PbDy4Te3 [Cmmm], (201) surface by RPBE => adsorption energy of N by RPBE -0.08 eV
monoclinic Ba2MgAsP [C2/m] by a search for surface states (r2SCAN) => theoretical part of the gap that surface states fill 0.02 eV, theoretical reach of filled surface states into the gap 0.02 eV, theoretical reach of empty surface states into the gap 0.00 eV
tetragonal SnSi15S32 [I-4] by r2SCAN => electronic permittivity by r2SCAN 4.64
rhombohedral Bi2Se3 [R-3m] by G0W0@r2SCAN => theoretical band gap by G0W0 0.91 eV [experimental value: band gap 0.3 eV (rhombohedral, single crystal)]
orthorhombic Nb5Ge [Cmmm], H interstitial defect by r2SCAN => binding energy of one added H atom 0.42 eV, volume that one added H atom takes up 2.8 Å³, change of the cell's net moment with one H atom added 0.00 μB
trigonal HfZr2N2 [P-3m1] by r2SCAN => density 9.05 g/cm³, energy above competing phases 72 meV/atom, cohesive energy 7.01 eV/atom, states at Fermi level 0.47 per eV per atom
monoclinic Ba6La2Al4O15 [Cc] by r2SCAN => static dielectric constant 22.8
cubic InZr7N8 [Fm-3m] by r2SCAN => density 7.39 g/cm³, energy above competing phases 169 meV/atom, cohesive energy 6.63 eV/atom, states at Fermi level 0.35 per eV per atom